First-principles data

Q: What does r2SCAN+rVV10 give for Hf₀.₅Zr₀.₅O₂:Lu (18.8 cat%) in the monoclinic P21/c phase with compensating V_O on 4.69% of sites (σ = 0, single SQS configuration, Hf₁₃Zr₁₃Lu₆O₆₁) (remark: not checked against measurements; the polar phase is strongly distorted; the monoclinic phase is strongly distorted)?
A: The relative energy with respect to the ferroelectric Pca2_1 phase is -16.8 meV per formula unit.